Computed values

amorphous Ta2O5 with 4.7 OH per 100 Å² of surface, 3-hexyne adsorbed, A = 1.27 nm² per cell; HSE06-D3(BJ)//r2SCAN+rVV10 (remark: not checked against measurements; one patch of a glass that a learned potential made; the slab has a lower form); molecular adsorption energy (negative if bound): -1.12 eV
V_O in a-In-Ga-Zn-O (In:Ga:Zn = 5:1:6), structure 2, 162 atoms per cell, E_F = E_C, μ = ½E(O2); HSE06 hybrid DFT (remark: a learned potential made the glass; not checked against measurements); formation energy at the most stable site (charge 0): 2.18 eV
amorphous SiO2 with Si-bound CH3 groups at an areal density of 4.1 nm⁻², reaction aniline → NHPh* + H* (by N-H scission, opening one of the surface's Si-O bonds), 1.45 nm² supercell, gas pressure 10 Pa; transition-state theory on ωB97M-V//r2SCAN+rVV10 (remark: r2SCAN+rVV10 missed its lab check on sticking probabilities; may include the release of crowding strain; one patch of a glass that a learned potential made; the saddle covers only part of the step; the slab may have a lower form); Arrhenius activation energy of the reaction from the adsorbed state (250 °C): 1.23 eV; log10 of the rate constant of the reaction from the adsorbed state in s⁻¹ (250 °C): -0.3; log10 of the reverse rate constant in s⁻¹ (250 °C): 4.5; log10 of the forward rate per site in s⁻¹, ignoring the reverse reaction (250 °C): -5.0
gas-phase dissociative electron attachment e⁻ + InCl3(NCMe) → InCl2(NCMe) + Cl⁻, NCMe: acetonitrile; r2SCAN-D4//ωB97X-D3(BJ) (remark: not checked against measurements); thermochemical threshold energy at 0 K: 0.34 eV
a-InGaZnO4 functionalized with OH at 6.9 groups/nm², Cl atom (bonded to Ta; Cl-Ta 2.29 Å; one of 2 alike) of intact adsorbed TaCl5, 0.86 nm⁻² coverage; PBEsol ΔSCF on r2SCAN+rVV10 geometries (remark: its lab check passed, but had no case like this; one small patch, and a learned potential made the glass; the surface is metastable, as it has a lower form; at best metastable, as a reacted form is lower; a bond of the surface opens); core-level Cl 2p3/2 binding energy (from the vacuum level of the adsorbate-free surface, calibrated to one measured line): 203.94 eV
monoclinic HfO2, native Hf interstitial, spin magnetic moments of 1 and 0 μB in charge states +1 and 0, respectively, metastable in charge state 0; DD-r2SCAN (remark: such barriers missed their lab check, and real ones can be far lower); classical capture barrier from the configuration-coordinate curves (electron capture at charge +1): 0.09 eV; Marcus capture barrier (electron capture at charge +1): 0.05 eV
gaseous MoF2⁺, quartet, cation of: molybdenum difluoride; r2SCAN-D4//ωB97X-D3(BJ); electronic energy of the doublet relative to the quartet: 0.29 eV
gaseous Ge(NHMe)(NEtMe)⁺, doublet, cation of: (ethylmethylamido)(methylamido)germanium; ωB97X-D3(BJ); shortest Ge-N distance (center to ligand): 1.783 Å; longest Ge-N distance (center to ligand): 2.028 Å; N-Ge-N angle: 93 degrees
Si(100)-(2×1), with one H on each dimer atom, band of the Si-H stretch of SiH bonded to three Si (8 modes per cell), 1.2 nm² cell; rev-vdW-DF2; mean length of the stretching bonds: 1.505 Å
one oxygen atom introduced into the amorphous Ta2N structure, average over simulation cells, zero-point energy not included; RPBE on rescaled r2SCAN geometries (remark: not checked against measurements; the glass itself settled at a site, which makes this unsure; a most stable site has a host atom moved to another place, and a lower one may have been missed; for H in metallic glasses such barriers are mostly above the measured ones; a learned potential made the glass); activation energy of diffusion: 1.88 eV
cubic W in Im-3m, cubic, Al solute substituting for W at the screw dislocation with Burgers vector 1/2⟨111⟩, slip vector 1/2⟨111⟩, line sense along ⟨111⟩, one defect per 8.2 Å of dislocation length; DFT (PBEsol); distance from Al to its nearest atom (in the bulk): 2.75 Å; Löwdin charge of Al (in the bulk): -0.57 e
gas-phase reaction CH3CH(CH3)CH(CH3)CH3 → CH3C(CH3)C(CH3)CH3 + H2; CCSD(T)//PBE0-D3(BJ) (remark: not checked against measurements); reaction enthalpy at 298 K: 114.6 kJ/mol
aqueous Si–N cleavage of the Si(OH)3-N(SiH3)2 cluster model of SiN_x with water as the reactant and HF as the promoter, 3 additional explicit H₂O, etchant at 1 mol L⁻¹, associative reaction path; ωB97M-V/SMD//B3LYP-D4 (remark: this method missed its lab check); electronic energy of the reactant complex relative to the separated reactants: -41.8 kJ/mol; electronic energy of the first transition state relative to the separated reactants (Si-O forms): 4.6 kJ/mol; electronic energy of the intermediate relative to the separated reactants (adduct): -22.3 kJ/mol; electronic energy of the second transition state relative to the separated reactants (Si-N breaks and H transfer): -15.3 kJ/mol; electronic energy of the product complex relative to the separated reactants: -62.3 kJ/mol
near-interface Ge dangling bond with three Ge back-bonds at GeO2/Ge(001), 0.9 Å into the Ge from interface 1, total charge 0, reaction: Ge• + HF → Ge-F + H; HSE06 + transition-state theory with a kT/h prefactor (remark: one path at one site in one model; a route with other bond changes is lower; more than one step, with one saddle converged; not checked against measurements); log10 of the zero-point-corrected forward rate per second (at 125 °C): -7.5; log10 of the zero-point-corrected forward rate per second (at 400 °C): 1.0
isolated system of one neutral cobalt atom and one neutral tantalum atom, lowest electronic state found, relative to the separated-atom limit; scalar-relativistic Hartree-Fock (remark: not checked against measurements); interaction energy (0.7 Å apart): 692.9 eV; interaction energy (0.8 Å apart): 383.6 eV; interaction energy (0.9 Å apart): 220.5 eV
alpha-Al2O3 in R-3c, interstitial Ru, net spin 2 μB at charge +4 and 1 μB at charge +3; HISS (remark: the same atoms are lower as another defect; it has rearranged away from the named sites; an unsure charge correction; this method missed its lab check); transition level above valence band (+4/+3): 1.40 eV; transition level below conduction band (+4/+3): 8.05 eV
the reaction MoO(acac)* → MoO* + acac* on Mo(321), acac: acetylacetonate; rev-vdW-DF2 (remark: this method missed its lab check; the barrier may be far too high, as the path may not begin at the reactant's lowest pose; no saddle, as the path falls straight to the products); energy of the proposed path's top above the adsorbed reactant: 1.33 eV
SiF3N(CH3)2* dissociation into N(CH3)2* and SiF3* on the Co/Si-terminated CoSi(100) surface; harmonic transition-state theory on RPBE//rev-vdW-DF2 (remark: the saddle is mainly another motion than the bond's breaking; the reactant is unbound in this method, so this means little); log10 of the forward rate constant in s⁻¹ (200 °C): 5.4; log10 of the forward rate constant in s⁻¹ (300 °C): 6.6; log10 of the forward rate constant in s⁻¹ (400 °C): 7.4
Ge, Sn–H complex (Sn_Ge–H_i), net spin moment: 1 μB for charge 0, 0 μB for charge -1; DD-r2SCAN (remark: one charge is never the lowest (negative U); such values missed their lab check); emission width at 0 K (electron capture at charge 0): 0.09 eV; emission width at 0 K (hole capture at charge -1): 0.07 eV
gaseous ZnEt2(OH2), name: aquadiethylzinc; binary-encounter-Bethe (BEB) theory on Hartree-Fock orbitals with an ωB97M-V threshold (remark: not checked against measurements); electron-impact ionization rate coefficient (Maxwellian electrons, kT = 2 eV): 5.4e-16 m³/s; electron-impact ionization rate coefficient (Maxwellian electrons, kT = 3 eV): 3.7e-15 m³/s; electron-impact ionization rate coefficient (Maxwellian electrons, kT = 5 eV): 2.2e-14 m³/s; electron-impact ionization rate coefficient (Maxwellian electrons, kT = 10 eV): 1.1e-13 m³/s
the reaction Ir(acac)(CO)2(g) + 3/2 O2(g) → Ir(s) + 7 CO(g) + 7/2 H2(g), acac: acetylacetonate; rev-vdW-DF2 (remark: this method missed its lab check, putting depositions too far uphill); electronic reaction energy: 2.25 eV; reaction free energy with each gas at 1 bar (200 °C): -4.27 eV; reaction free energy with each gas at 1 bar (300 °C): -5.41 eV; reaction free energy with each gas at 1 bar (400 °C): -6.54 eV
a-SiO2 (1 OH per 6 Si, Si36O75H6 supercell), one CO molecule, guest stationary in the most stable position of one cell, its centre 2.81 Å from the nearest atom of the empty glass, nearest guest–host pair C–H at 2.15 Å; r2SCAN+rVV10 (remark: the glass is a bond-switching model); harmonic wavenumber of the guest with the glass held still (highest mode): 2210 cm-1; harmonic wavenumber of the guest with the glass held still (2nd highest mode): 180 cm-1; harmonic wavenumber of the guest with the glass held still (3rd highest mode): 180 cm-1; harmonic wavenumber of the guest with the glass held still (4th highest mode): 140 cm-1; harmonic wavenumber of the guest with the glass held still (5th highest mode): 90 cm-1; harmonic wavenumber of the guest with the glass held still (6th highest mode): 70 cm-1
gas-phase oxidative addition Mo(CH2CHCH2)Cp(CO) + SiH2Cl2 → Mo(CH2CHCH2)(SiH2Cl)CpCl(CO); r2SCAN-D4//ωB97X-D3(BJ) (remark: the same calculation in ωB97M-V missed its lab check on transition metals' reaction enthalpies); reaction enthalpy at 298 K: -90.5 kJ/mol
isolated system of one neutral chromium atom and one neutral zirconium atom, lowest electronic state found, head-on collision, vs. center-of-mass energy; scalar-relativistic MP2 (remark: not checked against measurements; far from CCSD(T), as second order isn't enough); distance of closest approach (at 1 eV): 1.424 Å; distance of closest approach (at 3 eV): 1.399 Å; distance of closest approach (at 10 eV): 1.327 Å; distance of closest approach (at 30 eV): 1.197 Å